PET-OMat-S (machine-learned potential) predicts that HgIn2Te4 (Fmm2) has an energy relative to the I-4 order of 2.080 meV/atom.
PBE gives TiSi4C5 (R3m) a calculated band gap of 0.98 eV.
GLLB-SC gives SnSi2Ge3 (Imm2) an electron effective mass of 0.27 electron masses.
PET-MAD-S 1.6 (machine-learned potential) predicts that β1-V2H has a volume of 9.5 Å³ per atom.
PBE predicts that LuV4Al8 (I4/mmm) has a calculated gap between filled and empty bands at the mesh's k-points, which can be wider than the band gap (0 if under 0.1 eV) of 0.00 eV.
WC gives CoPdGe (P4/nmm) a density of states within about 0.2 eV of the Fermi level of 0.981 states/eV per atom, a spin polarisation near the Fermi level of -55.74 % and a largest spin moment on one atom of 0.485 μB.
PET-OMat-S (machine-learned potential) gives In2Ga3AlN6 (Pm) a shear modulus (Hill average) of 84.33 GPa, a Young's modulus (Hill average) of 212.6 GPa, a Poisson's ratio (Hill average) of 0.260, a Vickers hardness (empirical estimate) of 12.73 GPa, a longitudinal speed of sound in a polycrystal of 6.659 km/s and a transverse speed of sound in a polycrystal of 3.790 km/s.
r²SCAN predicts that ordered Hf0.4Ti0.6N (I4/mmm) has a lattice constant a of 3.087 Å, a lattice constant c of 21.93 Å, a density of 9.069 g/cm³ and a mean distance to the nearest neighbour of 2.139 Å.